| Compound | Space group | Functional | Remark | Highest zone-center phonon [cm⁻¹] |
|---|---|---|---|---|
| Fe-Co-Ni compound Fe5Co4Ni | P4/m | DFT (PBEsol) | without LO-TO splitting | 293 |
| WFePt2 | P4/mmm | MACE-MPA-0 (machine-learned potential) | without LO-TO splitting | 219 |